Calculated properties

Calculations on LiMn4O8 [R-3m] (+1% uniaxial strain along [0001]) with PBEsol yield a magnetic moment per atom of 0.8 Bohr magnetons per atom.
With HSE06, we obtain for FeBi$_{2}$LuO$_{6}$ [R$\bar{3}$, No. 148] (under 20 GPa) a magnetic moment per atom of 0.1 Bohr magnetons per atom.